Calculations on Cl replacing Co at the Σ5 (310) symmetric tilt boundary about [001] in fluorite-structured CoSi₂ (solute at the most compressed Co site of the GB, 1 atom per 0.89 nm²) with r2SCAN (remark: not checked against measurements) yield an E_seg vs. substitutional solute in bulk CoSi₂ (E_seg < 0: segregation favored) of 1.22 eV.